DFT results

| Compound | Symmetry | System | Theory | Remark | Result |
|---|---|---|---|---|---|
| ScSb2S4I | P4/mmm | - | r2SCAN meta-GGA | - | DOS near EF (about ±0.2 eV) 0.208 states/eV per atom |
| CuCd4As3 | P-6m2 | - | rSCAN | - | DOS near EF (about ±0.2 eV) 0.276 states/eV per atom |
| H6 Nb1 Sc1 Zr2 | Amm2 | P = 1.5 GPa | DFT-LDA | - | DOS near EF (about ±0.2 eV) 0.569 states/eV per atom |
| Nb1 Si1 W1 | P6̄2m | - | DFT (PBE) | - | DOS near EF (about ±0.2 eV) 0.385 states/eV per atom |
| CsHgBr3 | Pm-3m | - | rSCAN | doubtful | DOS near EF (about ±0.2 eV) 0.084 states/eV per atom |
| Pt1 Rh1 | P4/mmm | +1.6% (110) biaxial strain, out-of-plane dimension fixed | optB88-vdW | - | DOS near EF (about ±0.2 eV) 1.989 states/eV per atom; E_strained − E_unstrained 13.66 meV per atom; avg. in-plane stress (+ = tension) 7.685 GPa |
| CuAl3 | P4/mmm | - | DFT (PBE) | - | DOS near EF (about ±0.2 eV) 0.295 states/eV per atom; average electron speed at the Fermi level 11.23 10⁵ m/s |
| Al1 Fe1 O3 | R3c | - | DFT-LDA | not the ground state | DOS near EF (about ±0.2 eV) 0.341 states/eV per atom; spin polarization around the Fermi energy -13.89 %; largest single-site spin moment (m_max) 3.666 μB |
| Si1 Ti1 | I4̄m2 | - | PW91 | - | DOS near EF (about ±0.2 eV) 0.403 states/eV per atom |
| C4 Sn1 | R3m | - | DFT-LDA | - | DOS near EF (about ±0.2 eV) 0.293 states/eV per atom |
| rutile NbO₂ | P4₂/mnm | P = 6 GPa | r2SCAN meta-GGA | - | DOS near EF (about ±0.2 eV) 0.431 states/eV per atom |
| Mo3RuPt2Si3 | P3m1 | - | rSCAN | - | DOS near EF (about ±0.2 eV) 0.329 states/eV per atom |
| Pd1 Si3 Ti2 V2 | Pm | - | r2SCAN meta-GGA | - | DOS near EF (about ±0.2 eV) 0.688 states/eV per atom |
| Au2 Co1 In1 Sn1 | P3m1 | - | WC | - | DOS near EF (about ±0.2 eV) 0.973 states/eV per atom; spin polarization around the Fermi energy -59.28 %; largest single-site spin moment (m_max) 1.632 μB |
| Pb | I4₁/amd | - | DFT-LDA | - | DOS near EF (about ±0.2 eV) 0.605 states/eV per atom; average electron speed at the Fermi level 11.89 10⁵ m/s |
| ordered InP₀.₂₅Sb₀.₇₅ | P3m1 | +1.6% (0001) biaxial strain, out-of-plane dimension fixed | r2SCAN meta-GGA | - | DOS near EF (about ±0.2 eV) 0.038 states/eV per atom |
| Ag1 Au2 | Immm | ε_biax = -3% in the (001) plane | DFT (PBEsol) | - | DOS near EF (about ±0.2 eV) 0.279 states/eV per atom; average electron speed at the Fermi level 11.76 10⁵ m/s; E_strained − E_unstrained 18.49 meV per atom; avg. in-plane stress (+ = tension) -5.441 GPa |
| Bi1 Nb1 Te4 | P6̄m2 | - | DFT (PBE) | - | DOS near EF (about ±0.2 eV) 0.863 states/eV per atom |
| C1 Nb1 Ta1 | P3m1 | ε_biax = -0.75% in the (0001) plane | r2SCAN meta-GGA | - | DOS near EF (about ±0.2 eV) 0.247 states/eV per atom |
| Hf1 N1 Ti1 | Cmmm | - | DFT (PBEsol) | - | DOS near EF (about ±0.2 eV) 0.457 states/eV per atom |
| PdNiGe | Amm2 | - | DFT (PBEsol) | - | DOS near EF (about ±0.2 eV) 0.264 states/eV per atom |
| Si4 Ta1 V2 W1 | Pmmm | P = 4 GPa | PW91 | - | DOS near EF (about ±0.2 eV) 0.625 states/eV per atom |
| TaMo3CN | Cm | +2.25% biaxial strain in the (001) plane, other dimensions held | DFT-LDA | - | DOS near EF (about ±0.2 eV) 0.600 states/eV per atom |
| TaNbMo6 | P4/mmm | on the lattice of TaNbCo6 | DFT (PBEsol) | - | DOS near EF (about ±0.2 eV) 0.821 states/eV per atom |
| hcp Li | - | [112̄0]–[11̄00] shear strain: +5.4% | PBE+D3 | - | DOS near EF (about ±0.2 eV) 0.476 states/eV per atom; average electron speed at the Fermi level 7.617 10⁵ m/s; E_strained − E_unstrained 1.396 meV per atom; shear stress τ 0.373 GPa |
| InGa2SbBi2 | P3m1 | -0.75% biaxial strain in the (0001) plane | AM05 | - | DOS near EF (about ±0.2 eV) 0.072 states/eV per atom |
| As3 Ta2 | C2/m | - | DFT (PBEsol) | doubtful: the average over energy may be far from the value at the Fermi level itself, and can even change the other way | DOS near EF (about ±0.2 eV) 0.408 states/eV per atom |
| anatase-type IrO₂ | - | - | DFT (PBE) | - | DOS near EF (about ±0.2 eV) 0.592 states/eV per atom |
| ordered FeS₀.₅Te₀.₅ | P6̄m2 | - | DFT (PBE) | - | DOS near EF (about ±0.2 eV) 1.099 states/eV per atom; average electron speed at the Fermi level 2.359 10⁵ m/s; spin polarization around the Fermi energy -44.96 %; largest single-site spin moment (m_max) 2.243 μB |
| B2 Fe1 Ni3 | Fmm2 | - | DFT (PBEsol) | - | DOS near EF (about ±0.2 eV) 0.810 states/eV per atom; spin polarization around the Fermi energy -28.90 %; largest single-site spin moment (m_max) 1.826 μB |
| Ge1 N2 Tl1 | P6₃/mmc | P = 6 GPa | DFT (PBEsol) | - | DOS near EF (about ±0.2 eV) 0.333 states/eV per atom |
| ordered Ba₀.₅Ca₀.₅Si₂ | P2/m | - | DFT-LDA | - | DOS near EF (about ±0.2 eV) 0.229 states/eV per atom |